Calculated properties

Task: estimate the transition-state theory on r2SCAN+rVV10 result for the reaction O-H* + Ru(C6H6)(chd) → O-Ru(C6H6)(chd·H)* (Ru(C6H6)(chd) = (benzene)(1,3-cyclohexadiene)ruthenium) at a full inhibitor layer of (dimethylamino)trimethylsilane (bound by SiMe3(NMe2) + H* → SiC3H9* + C2H7N; 2.8 per nm²) on amorphous SiO2 with 4.1 OH/nm² (surface cell area 1.45 nm², p = 10 Pa) (remark: not checked against measurements; a spectator ligand has slipped on or left its metal; one patch of a glass that a learned potential made; the slab has a lower form; with estimated vibrations).
Answer: Arrhenius E_a of the reaction from the adsorbed state at 250 °C 3.43 eV, log10 of the prefactor of the reaction from the adsorbed state in s⁻¹ at 250 °C 12.5, log10[k(250 °C)/s⁻¹] for the adsorbed precursor state reacting -20.5, log10 of the reverse rate constant in s⁻¹ at 250 °C 9.6 and log10(forward TOF / s⁻¹) at 250 °C, without the back reaction -29.2